Task: estimate the a collision-limit estimate on r2SCAN-D4//PBE0-D3(BJ) result for the gas-phase reaction InCl2(StBu) → InCl2 + StBu (remark: not checked against measurements).
Answer: log10 of an upper bound on the high-pressure rate constant in s⁻¹ (200 °C) -10.2, log10 of an upper bound on the high-pressure rate constant in s⁻¹ (300 °C) -4.9 and log10 of an upper bound on the high-pressure rate constant in s⁻¹ (400 °C) -1.3

Q: What does a collision-limit estimate on ωB97M-V//PBE0-D3(BJ) give for the gas-phase reaction W(CO)5 → W(CO)4 + CO (remark: not checked against measurements)?
A: The log10 of an upper bound on the high-pressure rate constant in s⁻¹ (200 °C) is -1.3, the log10 of an upper bound on the high-pressure rate constant in s⁻¹ (300 °C) is 2.1 and the log10 of an upper bound on the high-pressure rate constant in s⁻¹ (400 °C) is 4.5.

Task: estimate the a collision-limit estimate on r2SCAN-D4//PBE0-D3(BJ) result for the gas-phase reaction SeClI → SeCl + I (remark: not checked against measurements; spin-orbit coupling is treated only roughly).
Answer: log10 of an upper bound on the high-pressure rate constant in s⁻¹ (200 °C) -2.2, log10 of an upper bound on the high-pressure rate constant in s⁻¹ (300 °C) 0.8 and log10 of an upper bound on the high-pressure rate constant in s⁻¹ (400 °C) 2.9

Q: What does a collision-limit estimate on PBE0-D3(BJ) give for the gas-phase reaction Pb(OH) → Pb + OH (remark: not checked against measurements; spin-orbit coupling is treated only roughly)?
A: The log10 of an upper bound on the high-pressure rate constant in s⁻¹ (200 °C) is -14.1, the log10 of an upper bound on the high-pressure rate constant in s⁻¹ (300 °C) is -9.1 and the log10 of an upper bound on the high-pressure rate constant in s⁻¹ (400 °C) is -5.5.

Task: estimate the a collision-limit estimate on CCSD(T)//PBE0-D3(BJ) result for the gas-phase reaction BMe(NMe2)2 → B(NMe2)2 + Me (remark: not checked against measurements).
Answer: log10 of an upper bound on the high-pressure rate constant in s⁻¹ (200 °C) -27.3, log10 of an upper bound on the high-pressure rate constant in s⁻¹ (300 °C) -19.3 and log10 of an upper bound on the high-pressure rate constant in s⁻¹ (400 °C) -13.7

Task: estimate the a collision-limit estimate on CCSD(T)//PBE0-D3(BJ) result for the gas-phase reaction ZnFCl → ZnCl + F (remark: not checked against measurements).
Answer: log10 of an upper bound on the high-pressure rate constant in s⁻¹ (200 °C) -39.4, log10 of an upper bound on the high-pressure rate constant in s⁻¹ (300 °C) -29.6 and log10 of an upper bound on the high-pressure rate constant in s⁻¹ (400 °C) -22.7

Q: What does a collision-limit estimate on ωB97M(2)//PBE0-D3(BJ) give for the gas-phase reaction TaHCl4 → TaHCl3 + Cl (remark: not checked against measurements)?
A: The log10 of an upper bound on the high-pressure rate constant in s⁻¹ (200 °C) is -25.0, the log10 of an upper bound on the high-pressure rate constant in s⁻¹ (300 °C) is -17.6 and the log10 of an upper bound on the high-pressure rate constant in s⁻¹ (400 °C) is -12.4.

Task: estimate the a collision-limit estimate on ωB97M(2)//PBE0-D3(BJ) result for the gas-phase reaction SiH3(hmds) → SiH3 + hmds (hmds: bis(trimethylsilyl)amido) (remark: not checked against measurements).
Answer: log10 of an upper bound on the high-pressure rate constant in s⁻¹ (200 °C) -30.5, log10 of an upper bound on the high-pressure rate constant in s⁻¹ (300 °C) -21.8 and log10 of an upper bound on the high-pressure rate constant in s⁻¹ (400 °C) -15.7

Q: What does a collision-limit estimate on PBE0-D3(BJ) give for the gas-phase reaction Sr(EtCp)2 → Sr(EtCp) + EtCp (remark: not checked against measurements)?
A: The log10 of an upper bound on the high-pressure rate constant in s⁻¹ (200 °C) is -19.4, the log10 of an upper bound on the high-pressure rate constant in s⁻¹ (300 °C) is -12.5 and the log10 of an upper bound on the high-pressure rate constant in s⁻¹ (400 °C) is -7.6.

Task: estimate the a collision-limit estimate on ωB97M(2)//PBE0-D3(BJ) result for the gas-phase reaction TiCl3I → TiCl2I + Cl (remark: not checked against measurements).
Answer: log10 of an upper bound on the high-pressure rate constant in s⁻¹ (200 °C) -24.8, log10 of an upper bound on the high-pressure rate constant in s⁻¹ (300 °C) -17.5 and log10 of an upper bound on the high-pressure rate constant in s⁻¹ (400 °C) -12.4

Task: estimate the a collision-limit estimate on r2SCAN-D4//PBE0-D3(BJ) result for the gas-phase reaction [InMe2(SMe)]2 → 2 InMe2(SMe) (remark: not checked against measurements).
Answer: log10 of an upper bound on the high-pressure rate constant in s⁻¹ (200 °C) 2.9, log10 of an upper bound on the high-pressure rate constant in s⁻¹ (300 °C) 5.8 and log10 of an upper bound on the high-pressure rate constant in s⁻¹ (400 °C) 7.9

Task: estimate the a collision-limit estimate on PBE0-D3(BJ) result for the gas-phase reaction CrCp(CO)2(NO) → Cr(CO)2(NO) + Cp (remark: not checked against measurements; the functionals disagree widely).
Answer: log10 of an upper bound on the high-pressure rate constant in s⁻¹ (200 °C) -23.5, log10 of an upper bound on the high-pressure rate constant in s⁻¹ (300 °C) -15.5 and log10 of an upper bound on the high-pressure rate constant in s⁻¹ (400 °C) -9.9